Computed values

Within DFT (PBEsol), ZrWO₅ (No. 107) (at p = 15 GPa) is found to have a theoretical VBM–CBM gap of 1.74 eV.

Ru₂CoSn (No. 123) was studied in optB88-vdW (remark: doubtful: it includes the strain energy of another functional's geometry), where its ΔE vs. Fm3̄m order equals 75.30 meV per atom.